DFT results

With r2SCAN+rVV10 on rev-vdW-DF2 geometries, we obtain for an ordered monolayer of the silanetriol C6H8O3Si (O-H* + R-Si(OH)3 → O-Si(OH)2R* + H2O, R = phenyl) on hydroxylated monoclinic ZrO2(-111), with 4.5 bridging OH per nm² (4.51 molecules per nm², 2 per cell) (remark: this kind of calculation missed its lab check; such changes were mostly too negative; the silanes aren't cross-linked; includes a rearrangement of the surface) a vacuum level shift ΔE_vac on coating, excluding band bending of -0.31 eV.
Calculations on a Ga atom (bonded to 5 O; 3.71 Å from the defect) at interstitial H (charge -1; as H on metal; nearest metals Ga at 1.7 Å, In at 1.8 Å, Ga at 2.3 Å, In at 2.8 Å and Ga at 3.6 Å) in amorphous In-Ga oxide (In:Ga = 1:5) with r²SCAN (remark: not checked against measurements; a learned potential made the glass; usually not the lowest form at this charge; without the cell's charged background, about 0.2 eV higher per unit of positive charge; with the core hole its sign may differ) yield a Ga 1s BE shift (initial state only) vs. mean Ga BE of the defect-free film of 0.57 eV and an initial-state Ga 1s core-level binding energy shift relative to the same atom in the defect-free structure of -0.20 eV.
Calculations on the H₃PO₄-mediated cleavage of the Si(CH₃)₂-O Si-O bond in ring Si(CH₃)₂O(SiH₂O) (low-k organosilicate cluster model), in water (microsolvated by 3 extra waters, 1 mol/L etchant, associative route) with ωB97M-V/SMD//B3LYP-D4 (remark: this method missed its lab check) yield an electronic energy change from the isolated reactants to the product complex of -147.3 kJ/mol.
With DD-PBE0, we obtain for low-density amorphous InGaZnO₄ (mass density 5.53 g/cm³) containing an F_i defect (at a site where it sits at charge -1 as a fluoride ion, F bonded to Ga at 2.03 Å, Zn at 2.27 Å and In at 2.58 Å, E_F at the CBM, referenced to ½F₂) (remark: a learned potential made the glass; not checked against measurements; one site in one model; includes a lasting rearrangement of the glass) a formation energy at charge -1 of -3.48 eV.
With r2SCAN on HSE06 geometries, we obtain for the boron-magnesium pair (B_Si–Mg_Si) in beta-trisilicon tetranitride (charge -2, spin 1/2, about Cs symmetry, nucleus: Mg with 4 N at 1.93 to 2.00 Å, part of the defect, 2.0 Å from the atom with the most spin) an e²qQ/h for ²⁵Mg of -6.03 MHz and a local spin population from Voronoi analysis of -0.001 electrons.
With PW6B95-D3(BJ)//ωB97X-D3(BJ), we obtain for the gas-phase protolysis Ru(C2H5)Cp(CO)2 + CH3OH → Ru(CH3O)Cp(CO)2 + C2H6 (remark: the same calculation in ωB97M-V missed its lab check on activation energies; part of the path wasn't followed, so the barrier may be higher) a 298 K enthalpy of the transition structure for elementary step 1 of 2 on the singlet PES relative to infinitely separated reactants of 157.4 kJ/mol.
Calculations on a strontium atom occupying a gallium lattice site in β-gallia (space group C2/m) (charge 0, spin 1/2, on the Ga site with 6 O at a mean 2.00 Å, about C1 symmetry, nucleus: Ga with 4 O at 1.82 to 1.86 Å, 2.92 Å from the atom with the most spin) with HSE06 (remark: a lower, rearranged state exists) yield a nuclear quadrupole coupling constant (NQCC) of gallium-69 of 12.7 MHz, an asymmetry parameter η of 0.56, a local spin population from Voronoi analysis of -0.005 electrons, a l = 0 projected spin population in the atom's PAW sphere of -0.002 electrons and a p-projected spin magnetization within the atom's PAW sphere of -0.004 electrons.
With r2SCAN+rVV10, we obtain for the etch step (*O)SiF3 + HF(g) → *OH + SiF4(g) (HF breaking the last Si-O back bond; once the site has reacted with 2 HF) on amorphous SiO₂ surface with 4.1 fluorine atoms per square nanometer (Si site with initial Si-F bond lengths of 1.56, 1.57 and 1.57 Å and Si-O of 1.60 Å, cleavage of the 1.60 Å bond, 1.45 nm² surface cell) (remark: one edge is a state of the slab's back; one patch of a glass that a learned potential made; one site of one small amorphous model; the surface is metastable, as it has a lower form) a slab LUMO energy vs. vacuum after reaction, with any gas-phase product removed of -1.98 eV.
Calculations on a surface Al atom (bonded to 3 N, and to O of the adsorbate; 0.1 Å above the adsorbate-free surface's top heavy atom) beside intact adsorbed hexafluoroacetylacetone (enol) on clean (101̄0)-oriented AlN surface (adsorbed at a surface density of 1.08 × 10¹⁴ per cm²) with PBEsol ΔSCF on r2SCAN+rVV10 geometries (remark: its lab check passed, but had no case like this; at best metastable, as a reacted form is lower) yield an Al 2p3/2 CLS relative to the substrate component of 1.00 eV.
With TASK, we obtain for an Al vacancy near the heterointerface of Al₀.₂₅Ga₀.₇₅N grown pseudomorphically on GaN(0001) (3.5 Å into Al₀.₂₅Ga₀.₇₅N from interface 2, the N-polarity (0001̄) surface of GaN adjoining Al₀.₂₅Ga₀.₇₅N, 4 N first neighbours) (remark: one site in one model; the defect moves or rebonds away from this site; a broken-symmetry spin state; the same calculation in HSE06 missed its lab check) an effective U for charge state +2 of -0.92 eV and an effective U for charge state +1 of 0.33 eV.
Calculations on a lone Ag adatom on the H-terminated 4H-SiC(0001) surface, one H per top-layer Si with HSE06+D3(BJ)//r2SCAN+rVV10 (remark: the same calculation in r2SCAN+rVV10 missed its lab check on metal adatoms) yield an adsorption energy relative to the free atom (negative = bound) of -0.373 eV.
Calculations on Y migration by the vacancy mechanism in NbC (space group Fm-3m) (on Nb's site, paired with a vacancy of Nb) with r²SCAN (remark: this method missed its lab check) yield a Q at fixed vacancy concentration of 4.84 eV.
Calculations on an ordered monolayer of the thiol C6HF5S (R-SH → RS* + ½ H2, R = pentafluorophenyl) on unfunctionalized RuAl(110) (3.19 molecules per square nanometre, with 2 in the computational cell) with r2SCAN+rVV10 on rev-vdW-DF2 geometries (remark: this kind of calculation missed its lab check; r2SCAN+rVV10's magnetism here may be an artefact; such changes were mostly too negative) yield a ΔΦ of 0.21 eV.
Calculations on SiH₃Cl* → SiH₂Cl* + H* on Ni/Si-terminated NiSi(111) with 8.6 preadsorbed CO per nm² (surface cell area 1.16 nm²) with RPBE//rev-vdW-DF2 (remark: the surface itself rearranges; the reactant is unbound in this method, so this means little) yield an E_a from the adsorbed reactant of 1.37 eV.
With r²SCAN, we obtain for a metal with a share of the trapped electrons at interstitial H (charge -1; with two electrons trapped on metals) in amorphous 1:3:2 indium-gallium-zinc oxide (remark: such values missed their lab check; a learned potential made the glass; some sites include a lasting rearrangement of the glass; most sites are probably less stable than at charge +1) a site-averaged magnitude of the ⁶⁷Zn NMR quadrupolar coupling C_Q (6 such Zn sites) of 22.3 MHz, a ⁶⁷Zn C_Q magnitude (min of 6 Zn sites) of 15.9 MHz, a largest absolute ⁶⁷Zn quadrupole coupling constant C_Q among 6 sites occupied by Zn of 35.1 MHz, a 1σ dispersion in the magnitude of C_Q (e²qQ/h) for ⁶⁷Zn over 6 zinc sites of 7.2 MHz, a magnitude of the ⁷¹Ga quadrupole coupling constant C_Q, averaged over 20 sites where the metal is Ga of 22.8 MHz and a lower end of the range of unsigned ⁷¹Ga quadrupole couplings C_Q at 20 such gallium sites of 12.1 MHz.
Calculations on the band of the C-C stretch of CH3 bonded to C (mixed with the C-C stretch of C bonded to three C and Ru; skeletal bend at Ru bonded to six C and O; the lower in wavenumber of 2 such; one mode per cell) at the reacting site after the step Ru(dmbd)(CO)3 → Ru(dmbd)(CO)2* + CO (dmbd = 2,3-dimethylbutadiene) on hydroxylated α-Al2O3(0001), with 15.3 bridging OH per nm² (1.4 nm² cell) with r2SCAN+rVV10 (remark: not checked against measurements; the product may have lower forms) yield an out-of-plane IR intensity per cell of 1.5 km/mol.